According to PET-OMat-S+D3(BJ) (machine-learned potential), a sheet of ZrPtSSe3 (Cm) (2 layers) has a cleavage energy of 0.46 J/m2.